Relaxed structures from a DFT study of CH4 adsorbed on 4H-SiC(000-1), with one H on each top C atom

They can include metastable forms and reference structures, such as a clean host or a free molecule. Learned potentials proposed many of the starting structures, and made any amorphous part.

A slab (C49H28Si48), relaxed in r2SCAN+rVV10 with the first 36 atoms held:
125
Lattice="10.6518 0 0 -5.3259 9.2248 0 0 0 28" pbc="T T F"
H 0 0 5
H 5.326 0 5
H 2.663 1.537 5
H 7.989 1.537 5
H 0 3.075 5
H 5.326 3.075 5
H -2.663 4.612 5
H 2.663 4.612 5
H 0 6.15 5
H 5.326 6.15 5
H -2.663 7.687 5
H 2.663 7.687 5
Si 0 0 6.491
Si 5.326 0 6.491
Si 2.663 1.537 6.491
Si 7.989 1.537 6.491
Si 0 3.075 6.491
Si 5.326 3.075 6.491
Si -2.663 4.612 6.491
Si 2.663 4.612 6.491
Si 0 6.15 6.491
Si 5.326 6.15 6.491
Si -2.663 7.687 6.491
Si 2.663 7.687 6.491
C 3.551 0 7.114
C 8.877 0 7.114
C 0.888 1.537 7.114
C 6.213 1.537 7.114
C -1.775 3.075 7.114
C 3.551 3.075 7.114
C 0.888 4.612 7.114
C 6.213 4.612 7.114
C -1.775 6.15 7.114
C 3.551 6.15 7.114
C -4.438 7.687 7.114
C 0.888 7.687 7.114
Si 3.551 0 9.005
Si 8.877 0 9.005
Si 0.888 1.537 9.005
Si 6.214 1.537 9.005
Si -1.775 3.075 9.005
Si 3.551 3.075 9.005
Si 0.888 4.612 9.005
Si 6.214 4.612 9.005
Si -1.775 6.15 9.005
Si 3.551 6.15 9.005
Si -4.438 7.687 9.005
Si 0.888 7.687 9.005
C 0 0 9.639
C 5.326 0 9.639
C 2.663 1.537 9.639
C 7.989 1.537 9.639
C 0 3.075 9.639
C 5.326 3.075 9.639
C -2.663 4.612 9.639
C 2.663 4.612 9.639
C 0 6.149 9.639
C 5.326 6.15 9.639
C -2.663 7.687 9.639
C 2.663 7.687 9.639
Si 0 -0.001 11.523
Si 5.326 0 11.523
Si 2.663 1.537 11.523
Si 7.989 1.537 11.523
Si 0 3.074 11.523
Si 5.326 3.075 11.523
Si -2.663 4.612 11.523
Si 2.663 4.612 11.523
Si 0 6.149 11.523
Si 5.326 6.149 11.523
Si -2.663 7.687 11.523
Si 2.663 7.687 11.523
C 1.775 -0.001 12.153
C 7.101 0 12.153
C -0.888 1.537 12.153
C 4.438 1.537 12.153
C 1.775 3.074 12.152
C 7.101 3.075 12.153
C -0.888 4.612 12.153
C 4.438 4.612 12.153
C -3.55 6.149 12.153
C 1.775 6.149 12.153
C -0.888 7.687 12.153
C 4.438 7.687 12.153
Si 1.775 -0.001 14.044
Si 7.101 -0.001 14.043
Si -0.888 1.537 14.044
Si 4.438 1.537 14.044
Si 1.775 3.074 14.043
Si 7.101 3.075 14.044
Si -0.888 4.612 14.044
Si 4.438 4.612 14.044
Si -3.551 6.149 14.043
Si 1.776 6.149 14.044
Si -0.888 7.687 14.044
Si 4.438 7.686 14.044
C 0 -0.001 14.641
C 5.326 -0.001 14.641
C 2.663 1.537 14.641
C 7.989 1.537 14.641
C 0 3.074 14.641
C 5.326 3.075 14.641
C -2.663 4.612 14.641
C 2.663 4.611 14.639
C 0 6.149 14.641
C 5.327 6.149 14.64
C -2.663 7.687 14.641
C 2.663 7.687 14.64
H 0 0 15.743
H 5.327 -0.001 15.742
H 2.663 1.538 15.742
H 7.989 1.536 15.742
H 0.001 3.074 15.742
H 5.326 3.074 15.742
H -2.663 4.612 15.742
H 2.662 4.61 15.739
H 0 6.149 15.742
H 5.327 6.148 15.74
H -2.663 7.686 15.742
H 2.662 7.687 15.74
H 4.022 5.158 17.899
H 2.484 6.046 17.881
H 4.022 6.934 17.875
C 3.508 6.051 18.25
H 3.504 6.065 19.338

A slab (C49H28Si48), relaxed in r2SCAN+rVV10 with the first 36 atoms held:
125
Lattice="10.6518 0 0 -5.3259 9.2248 0 0 0 28" pbc="T T F"
H 0 0 5
H 5.326 0 5
H 2.663 1.537 5
H 7.989 1.537 5
H 0 3.075 5
H 5.326 3.075 5
H -2.663 4.612 5
H 2.663 4.612 5
H 0 6.15 5
H 5.326 6.15 5
H -2.663 7.687 5
H 2.663 7.687 5
Si 0 0 6.491
Si 5.326 0 6.491
Si 2.663 1.537 6.491
Si 7.989 1.537 6.491
Si 0 3.075 6.491
Si 5.326 3.075 6.491
Si -2.663 4.612 6.491
Si 2.663 4.612 6.491
Si 0 6.15 6.491
Si 5.326 6.15 6.491
Si -2.663 7.687 6.491
Si 2.663 7.687 6.491
C 3.551 0 7.114
C 8.877 0 7.114
C 0.888 1.537 7.114
C 6.213 1.537 7.114
C -1.775 3.075 7.114
C 3.551 3.075 7.114
C 0.888 4.612 7.114
C 6.213 4.612 7.114
C -1.775 6.15 7.114
C 3.551 6.15 7.114
C -4.438 7.687 7.114
C 0.888 7.687 7.114
Si 3.551 0 9.005
Si 8.877 0 9.005
Si 0.888 1.537 9.005
Si 6.214 1.537 9.005
Si -1.775 3.075 9.005
Si 3.551 3.075 9.005
Si 0.888 4.612 9.005
Si 6.214 4.612 9.005
Si -1.775 6.15 9.005
Si 3.551 6.15 9.005
Si -4.438 7.687 9.005
Si 0.888 7.687 9.005
C 0 0 9.639
C 5.326 0 9.639
C 2.663 1.537 9.639
C 7.989 1.537 9.639
C 0 3.075 9.639
C 5.326 3.075 9.639
C -2.663 4.612 9.639
C 2.663 4.612 9.639
C 0 6.15 9.639
C 5.326 6.15 9.639
C -2.663 7.687 9.639
C 2.663 7.687 9.639
Si 0 0 11.523
Si 5.326 0 11.523
Si 2.663 1.537 11.523
Si 7.989 1.537 11.523
Si 0 3.075 11.522
Si 5.326 3.075 11.523
Si -2.663 4.612 11.523
Si 2.663 4.612 11.523
Si 0 6.15 11.523
Si 5.326 6.15 11.523
Si -2.663 7.687 11.523
Si 2.663 7.687 11.523
C 1.776 0 12.153
C 7.101 0 12.153
C -0.887 1.537 12.152
C 4.439 1.537 12.153
C 1.776 3.075 12.153
C 7.101 3.075 12.154
C -0.887 4.612 12.153
C 4.438 4.612 12.153
C -3.55 6.15 12.153
C 1.776 6.15 12.153
C -0.887 7.687 12.153
C 4.439 7.687 12.153
Si 1.776 0 14.044
Si 7.102 0 14.043
Si -0.887 1.537 14.042
Si 4.438 1.537 14.044
Si 1.775 3.075 14.044
Si 7.102 3.074 14.045
Si -0.887 4.612 14.043
Si 4.439 4.612 14.043
Si -3.55 6.15 14.044
Si 1.776 6.15 14.044
Si -0.887 7.687 14.044
Si 4.439 7.687 14.044
C 0 0 14.64
C 5.326 0 14.64
C 2.663 1.537 14.641
C 7.99 1.537 14.638
C 0 3.075 14.64
C 5.326 3.075 14.64
C -2.662 4.612 14.64
C 2.663 4.612 14.641
C 0 6.149 14.641
C 5.326 6.149 14.641
C -2.663 7.687 14.641
C 2.663 7.687 14.641
H 0 0.001 15.742
H 2.664 1.537 15.742
H 7.992 1.536 15.738
H -0.001 3.074 15.742
H 5.322 3.074 15.741
H -2.658 4.615 15.742
H 2.664 4.612 15.742
H 0 6.149 15.742
H 5.326 6.149 15.742
H -2.662 7.687 15.742
H 2.663 7.688 15.742
H -0.001 9.223 15.742
H 7.024 3.225 17.688
H 6.371 1.576 17.755
C 6.997 2.305 18.268
H 8.006 1.91 18.365
H 6.588 2.507 19.255
